DFT results

Hf3ZrC4 (hafnium zirconium carbide) [Pm-3m], neutral V_C (next to 4 Hf and 2 Zr), pure-element reservoirs, 32-atom supercell | DFT (PBEsol) | defect formation enthalpy ΔH_f: 1.28 eV
FeCoAl intermetallic [P3m1], neutral Al_Co (14-fold site), pure-element reservoirs, 36-atom supercell | PET-OMat-S (machine-learned potential) | defect formation enthalpy ΔH_f: 0.41 eV
LaHf2Pd9 intermetallic [P4/mmm], neutral V_Pd (site 3 of 4), pure-element reservoirs, 24-atom supercell | MACE-MPA-0 (machine-learned potential) | defect formation enthalpy ΔH_f: 2.39 eV
RbGeSbBr6 [P312], neutral Rb_i, pure-element reservoirs, 27-atom supercell | hybrid DFT (HSE06) (remark: doubtful: the cell's symmetry or starting geometry may have kept it from a lower structure) | defect formation enthalpy ΔH_f: -1.12 eV
LaYPS [R3m], neutral Y interstitial, 52-atom cell, from the pure elements | r2SCAN+SOC (remark: doubtful: it includes the strain energy of another functional's geometry) | defect formation enthalpy ΔH_f: 4.94 eV
Sr4Te3 (strontium telluride) [R-3m], neutral V_Te (site 2 of 2), 28-atom host supercell, Sr-rich regime | DFT (r2SCAN) | defect formation enthalpy ΔH_f: 0.54 eV
FePt9Ga2 intermetallic [P4/mmm], neutral V_Pt (site 3 of 4), pure-element reservoirs, 48-atom supercell | DFT (PBEsol) (remark: not the ground state) | defect formation enthalpy ΔH_f: 1.24 eV
Zr2Ti3NbN6 (zirconium titanium niobium nitride) [P3m1], neutral Ti_Nb, pure-element reservoirs, 48-atom supercell | hybrid DFT (HSE06) (remark: doubtful: it includes the strain energy of another functional's geometry) | defect formation enthalpy ΔH_f: -1.49 eV
SrIrNiZn intermetallic [R3m], neutral V_Zn, pure-element reservoirs, 32-atom supercell | hybrid DFT (HSE06) (remark: doubtful: it includes the strain energy of another functional's geometry) | defect formation enthalpy ΔH_f: 1.40 eV
HfFe4Al intermetallic [F-43m], neutral Hf_Al, pure-element reservoirs, 24-atom supercell | hybrid DFT (HSE06) (remark: doubtful: it includes the strain energy of another functional's geometry) | defect formation enthalpy ΔH_f: 0.21 eV
BaZn2GaP (barium zinc gallium phosphide) [I4mm], neutral V_P, pure-element reservoirs, 25-atom supercell | DFT (PBEsol) | defect formation enthalpy ΔH_f: 2.08 eV
Tl2MnSnTe4 (thallium manganese tin telluride) [I-42m], neutral V_Mn, pure-element reservoirs, 32-atom supercell | DFT (r2SCAN) (remark: not the ground state) | defect formation enthalpy ΔH_f: 2.58 eV